Simulation summary

formula	symmetry	method	result
Li3Sb	Fm-3m	DFT (r2SCAN)	high-frequency dielectric constant 8.70; frequency of the softest optical mode at the Brillouin-zone center 164 cm^-1; frequency of the highest optical mode at the Γ point (LO–TO splitting included) 342 cm^-1; mean wavenumber of the polar vibrational modes 165 cm^-1
GeTeS	I2₁2₁2₁	DD-r2SCANH with spin-orbit coupling	theoretical VBM–CBM gap 1.5 eV
Ag₂InGaS₄	I4̄	DFT (r2SCAN)	density 4.76 g/cm^3; E_compound − E_competing phases 0 meV/atom; cohesive energy of the solid 3.45 eV per atom
MgHf	P4/nmm	DFT (PBEsol)	phonon contribution to the resistivity at T = 300 K along the best-conducting axis 15.22 μΩ·cm; ρ_max/ρ_min over crystal directions 2.09; phonon contribution to the electrical resistivity at 77 K (Ziman formula) 3.22 μΩ·cm; phonon-limited (1/ρ)(dρ/dT) at T = 300 K 0.356 % per K; Drude relaxation time at 300 K 16.5 fs; plasma frequency (PBEsol) 4.01 eV
Li₂ZrHgCd₂	P4/mmm	r2SCAN with the coupling to phonons	Sommerfeld constant γ from r2SCAN 10.83 mJ/(mol K²)
SrLaRh4	F-43m	anisotropic Eliashberg theory in r2SCAN	anisotropic Eliashberg T_c (r2SCAN) 0.8 K
CaGeP₂S₆	Pc	hybrid DFT (HSE06)	theoretical VBM–CBM gap 3.1 eV
Ba₂CaGa	Cmmm	DFT (r2SCAN)	maximum magnetic moment on an individual atom 0.08 Bohr magnetons; magnetisation μ_0M 0.06 T; absolute DOS spin polarization at E_F 7 %; ferromagnetic stabilization energy relative to the lowest competing magnetic order 17.1 meV per magnetic atom
LaVFeB6	Imm2	DFT (r2SCAN)	volume per atom 10 A^3/atom
Cs2CdVBr6	Fm-3m	r2SCAN+U+rVV10	maximum magnetic moment on an individual atom 2.60 Bohr magnetons; magnetisation μ_0M 0.00 T; ferromagnetic stabilization energy relative to the lowest competing magnetic order -2 meV per magnetic atom
thorium nitride chloride	P4/nmm	r2SCAN, of the electrons alone, at long wavelengths	refractive index 2.335; refractive index anisotropy (Δn) 0.187
CaMgPb₂	Fm3̄m	DFT (PBEsol)	magnetic moment 0.0 μ_B/atom